First-principles data

1. VCuSSe (Pmm2), under biaxial strain of -0.5% in the (001) plane: PBEsol density of states within about 0.2 eV of the Fermi level 0.417 states/eV per atom, mean Fermi velocity 2.530 10⁵ m/s, spin polarisation near the Fermi level 99.73 %, largest spin moment on one atom 1.813 μB, energy relative to the unstrained cell 0.241 meV/atom, mean in-plane stress, positive in tension -0.354 GPa
2. SnGaCuAg5 (Pmm2), P = 7.5 GPa: PBE density of states within about 0.2 eV of the Fermi level 0.267 states/eV per atom
3. Fe2Pt3Mn3 (P-4m2): PBE (remark: not the ground state; doubtful) density of states within about 0.2 eV of the Fermi level 1.095 states/eV per atom
4. MnFePd3Ni3 (P4mm), -1% biaxial strain in the (001) plane: r²SCAN+rVV10 density of states within about 0.2 eV of the Fermi level 0.504 states/eV per atom, spin polarisation near the Fermi level -43.30 %, largest spin moment on one atom 3.938 μB
5. D022-TiGa3 (I4/mmm), -0.8% biaxial strain in the (100) plane: LDA density of states within about 0.2 eV of the Fermi level 0.362 states/eV per atom, mean Fermi velocity 5.429 10⁵ m/s
6. CuNi2Co (Cmmm): r²SCAN+rVV10 density of states within about 0.2 eV of the Fermi level 0.820 states/eV per atom, mean Fermi velocity 3.432 10⁵ m/s, spin polarisation near the Fermi level -63.96 %, largest spin moment on one atom 2.039 μB
7. molybdenum phosphide (P-6m2), uniaxially strained by -0.8% along [0001]: PBEsol density of states within about 0.2 eV of the Fermi level 0.392 states/eV per atom, mean Fermi velocity 6.215 10⁵ m/s, energy relative to the unstrained cell 1.228 meV/atom, uniaxial stress, positive in tension -3.344 GPa
8. WCuBa2O6 (Fm-3m), [110]–[001] shear strain: +1.2%: PBEsol density of states within about 0.2 eV of the Fermi level 0.211 states/eV per atom, spin polarisation near the Fermi level -86.54 %, largest spin moment on one atom 0.612 μB, energy relative to the unstrained cell 0.477 meV/atom, shear stress 0.971 GPa